MgGa2(0001) surface (space group P63/mmc, hexagonal), film 10.2 angstroms in thickness; DFT (PBEsol); work function 4.40 eV
NiGaSn (space group F-43m), neutral O interstitial, 24-atom cell, from the pure elements; DFT (r2SCAN); formation energy 1.48 eV
ScPd4As2(001) surface (space group P42/mnm, tetragonal), film 10.0 angstroms in thickness; hybrid DFT (HSE06); density of states within about 0.2 eV of the Fermi level 0.360 states/eV per atom
Pd3Cu5 (space group Cmmm, orthorhombic); DFT (r2SCAN); lattice constant a 7.028 Å; lattice constant b 7.664 Å; lattice constant c 3.833 Å; density 10.25 g/cm³; mean distance to the nearest neighbour 2.574 Å; mean distance from Cu to its 12 nearest neighbours 2.634 Å
KNa2P (space group Pmmn), (100) surface, 4.9 Å film; PBEsol+D3(BJ); ionization energy 2.06 eV
USb2O6 (space group C2/m, monoclinic), nanosheet, 1 monolayer; r2SCAN+D4; theoretical smallest direct gap 2.464 eV
Ge5C (space group P-3m1); hybrid DFT (HSE06); theoretical gap between filled and empty levels 0.056 eV
CaH2O2 (space group P-3m1, trigonal), neutral lithium interstitial (Li_{i}), 70-atom supercell, referenced to the pure elements; PET-OMat-S+D3(BJ) (machine-learned potential); formation energy -1.12 eV
SrLaGe4 (space group I-4m2, tetragonal), neutral strontium-on-lanthanum antisite defect (Sr_{La}), 30-atom supercell, referenced to the pure elements; DFT (PBEsol); formation energy 0.61 eV
hcp Ba (space group P63/mmc), neutral Ba vacancy, 36-atom cell, from the pure elements; DFT (r2SCAN); formation energy 1.14 eV
Pd2AuSn4 (space group R-3m, rhombohedral), neutral gold-on-palladium antisite defect (Au_{Pd}), 28-atom supercell, referenced to the pure elements; PET-MAD-S 1.6 (machine-learned potential); formation energy 0.78 eV
InGaSe2 (space group R3m, rhombohedral), cadmium dopant on a gallium site (Cd_{Ga}) (site 1 of 2), 1 of 8 replaced; HSE06+D3(BJ) (remark: doubtful: it includes the strain energy of another functional's geometry); substitution energy 1.19 eV
rock-salt PbTe (space group Fm-3m), Ni substituting for Pb, 1 in 16; DFT (PBEsol); net spin moment of the cell 2 μB; largest spin moment on one atom 0.997 μB
Ga2SeS (space group Cm, monoclinic), neutral gallium-on-selenium antisite defect (Ga_{Se}) (site 2 of 3), 36-atom supercell, referenced to the pure elements; PET-OMat-S (machine-learned potential) (remark: doubtful: it includes the strain energy of another functional's geometry); formation energy 3.00 eV
Hf2TaSe6 (space group R-3, rhombohedral), nanosheet, 3-layer; HSEsol; theoretical band gap 0.00 eV
Hf3TiIr12 (space group P4/mmm, tetragonal); PBEsol+DMFT; largest lasting moment of a d shell in the paramagnet 0.000 μB; largest instantaneous moment of a d shell 1.562 μB
Ba5SSe4 (space group Immm, orthorhombic), phosphorus dopant on a selenium site (P_{Se}) (site 2 of 2), 1 of 20 replaced; r2SCAN0 (remark: doubtful); theoretical widest gap near the Fermi level 2.378 eV
Ca3Ta3WN8 (space group R-3m); DFT (r2SCAN); lattice constant a 6.204 Å; lattice constant c 16.84 Å
MoO2(311) surface (space group Fm-3m, cubic), film 8.9 angstroms in thickness; r2SCAN+SOC; electron affinity 4.03 eV
Sr2AgAl(010) surface (space group P21/m, monoclinic), film 9.3 angstroms in thickness; hybrid DFT (HSE06) (remark: doubtful: it includes the strain energy of another functional's geometry); surface energy 0.63 J/m²
Mg5Rh6Bi, (010) film, about 13 Å thick ({110} on the underlying cubic axes), with Li for the outermost Mg; hybrid DFT (HSE06); theoretical band gap 0.00 eV
CsZnInP2(010) surface (space group C2/m, monoclinic), film 6.2 angstroms in thickness; r2SCAN+D4+SOC (remark: doubtful: it includes the strain energy of another functional's geometry); surface energy 0.60 J/m²
Sr4HfO6 (space group R-3c), neutral H interstitial, 44-atom cell, from the pure elements; SOGGA11 (remark: doubtful: it includes the strain energy of another functional's geometry); formation energy 2.94 eV
La6PS5 (space group C2/m, monoclinic); DFT (PBEsol); density of states within about 0.4 eV of the Fermi level 0.497 states/eV per atom; shear modulus (Hill average) 45.01 GPa; Young's modulus (Hill average) 115.3 GPa; Poisson's ratio (Hill average) 0.280; longitudinal speed of sound in a polycrystal 5.084 km/s; transverse speed of sound in a polycrystal 2.808 km/s